First-principles data

crystal & space group & method & result \\
\hline
C$_{11}$H$_{23}$Cl$_2$NSi$_2$Ti & P$\bar{1}$ & r2SCAN+rVV10 & electron mass (at 2° from a) 38 m_e \\
C$_{10}$H$_{10}$N$_4$S & P$\bar{1}$ & r2SCAN+rVV10 & field gradient Vzz (S) 22.5 ×10²¹ V/m²; field gradient's asymmetry (S) 0.44; quadrupole coupling size (S) 37.8 MHz; highest NQR line (S) 19.5 MHz \\